CdGeN2 [I-42d] (+0.8% biaxial strain in the (001) plane) was studied in DFT-r2SCAN, where its computed electronic band gap equals 1.17 eV.